Computed values

Q: What does AM05 give for substitutional Li on the Ge site (Li_Ge) in thortveitite-type Sc2Ge2O7 (Li doping level: 25%)?
A: The net spin moment of the cell is 3 μB and the largest spin moment on one atom is 0.703 μB.